crystal; space group; case; theory; remark; m_e* [m₀]; measured
Ag3GeF7; R3m; -; DFT (r2SCAN); -; 0.47; -
Na3LuCl6; R3; -; DFT (r2SCAN); doubtful; 2.15; -
ScLiK2Br6; I4/m; -; DFT (r2SCAN); doubtful; 2.87; -
ordered ZnSn0.75Si0.25P2; C2; +2.4% equibiaxial strain in (001), other strain components zero; DFT-PBEsol; -; 0.08; -
Kr; Fm-3m; under biaxial strain of +3% in the (111) plane; SCAN; -; 0.54; unstrained Kr (solid, Fm-3m): electron mass 0.5 m_e (from Wannier series of methyl iodide impurity, impurity absorption spectra)
PbCdF4; P4/mmm; -; mBEEF; -; 0.52; -
NbBiFe2O6; R3; -; HLE17; -; 2.87; -
ZnInPSe; R3m; -; DFT-PBEsol; -; 0.07; -
Pb3CdSe2Te2; R-3m; +1.5% biaxial strain in the (11-20) plane, other dimensions held; DFT (r2SCAN); -; 0.17; -
C4H4O2; P2_1; at a pressure of 2 GPa; rVV10; -; 1.65; -
C6H9N3S2; P2_1; under biaxial strain of -1.5% in the (001) plane; HSE06+D3(BJ); doubtful: the cell isn't fully relaxed; 1.64; -
scheelite-type YVO4; I41/a; -4.5% uniaxial strain along [001], other dimensions held; hybrid DFT (HSE06); doubtful; 3.13; -